Simulation summary

crystal & space group & system & functional & remark & volume [Å³ per atom] \\
\hline
PtAgCuAl & Pmmm & - & EAM (force field) & doubtful: it relaxed to a cell whose proportions differ from the given one's by over 8% & 14.6 \\
CdMg$_{2}$Te$_{4}$Zn & Cm & - & HSE06 & - & 32.9 \\
AlCuGa$_{4}$Te$_{8}$ & P$\bar{4}$2m & uniaxial strain ε = +3% along [001] & PBEsol & - & 29.7 \\
Mo$_{3}$S$_{2}$Se$_{4}$ & Cm & (001) biaxial strain, ε = +0.75% & r2SCAN+D3(BJ) & - & 19.8 \\
CuIrMo$_{4}$TaW & Pmm2 & (010) biaxial strain, ε = +2% & PBEsol & - & 15.5 \\
As$_{2}$V & I4/mmm & - & r2SCAN & - & 15.2 \\
Ca3In2O6 & I4/mmm & at 6 GPa & PBEsol & - & 13.7 \\
AsBi$_{2}$Ge$_{8}$P$_{3}$ & Pm & - & PBEsol & - & 20.2 \\